DFT results

Within r²SCAN, an Ir-for-Hf substitution (IrHf) in HfC (space group Fm3̄m) is found to have a Bader charge on Ir of 0.45 e, a local magnetic moment on Ir of 0 Bohr magnetons, a relaxation volume of -5.0 Å3 and a d_min(Ir-C) of 2.31 Å.